DFT results

Calculations on ScY2Ge2 (#71) with r²SCAN yield an enthalpy of formation of -0.88 eV per atom. Calculations on Be2ZnN2 (#164) with HSE06 yield an enthalpy of formation of -0.64 eV per atom. With r²SCAN, we obtain for LiBeH3 (Pnma) an enthalpy of formation of -0.16 eV per atom. Calculations on In2BeS4 (#82) with r²SCAN yield an enthalpy of formation of -0.86 eV per atom. With r²SCAN, we obtain for Ni2YO6 (#162) an enthalpy of formation of -1.60 eV per atom. With PBE, we obtain for BiLaBa2Se2 (#139) an enthalpy of formation of -1.70 eV per atom. With r2SCAN+rVV10, we obtain for Fe2Mn5Cd2S10 (#1) an enthalpy of formation of -0.85 eV per atom. With PBEsol, we obtain for Ti3SbH (Pm-3m) an enthalpy of formation of -0.54 eV per atom.